A (11-20)-oriented surface of As1 Ga1 P1 Tl1 [R3m] (6.2-Å-thick slab) was studied in HSE06 hybrid DFT, where its calculated minimum direct band gap equals 1.072 eV.